Simulation summary

- unsupported ultrathin film of rutile-phase TiO2 (P42/mnm) consisting of 10 cation planes parallel to (001), 2×2 supercell, 4 NH3 adsorbed on each surface per 84 Å² cell: PBEsol on r²SCAN+rVV10 geometries (remark: not checked against measurements; these methods wrongly put other TiO2 phases below rutile) energy relative to bulk rutile (P42/mnm) and isolated NH3 at 0 K 127.9 meV per cation